Computed values

[PBE+D4] In3Se2S in Cm, #8, two-dimensional crystal, 1 layer: ionization energy = 6.09 eV
[LDA] LaIn2N3 in P-3m1, neutral N interstitial, 24-atom cell (remark: doubtful: the moment doesn't fit the electron count, so bands are partly filled on this k-mesh): net spin magnetic moment per cell = 0.862 Bohr magnetons, maximum local spin moment = 0.267 Bohr magnetons
[SCAN] Ta2O5 in Cmmm, #65, (0 1 0) facet, 6.5 Å film: electron affinity (EA) = 3.60 eV [experiment: Ta2O5 (phase not stated): electron affinity = 3.3 eV]
[PBE+D3(BJ)] MgCd4Se5 in I-4m2, (100) surface, 6.4 Å film: theoretical bandgap = 1.82 eV